Calculated properties

The band of the O-H stretch of OH bonded to Hf (the higher in wavenumber of 2 such; one mode per cell) at the reacting site after the step O-HfCl2(OH)* + H2O → O-HfCl(OH)2* + HCl (earlier: HfCl4 binds at O-H and loses Cl as HCl, then H2O replaces the grafted group's Cl with OH, releasing HCl) on α-cristobalite SiO₂(101) with a single-silanol density of 4.9 nm⁻² (1.6 nm² cell) was studied in r2SCAN+rVV10 (remark: the product may have lower forms), where its mean length of the stretching bonds equals 0.953 Å and its Cartesian force constant between the bond's two atoms (along the bond) equals 53.6 eV/Å².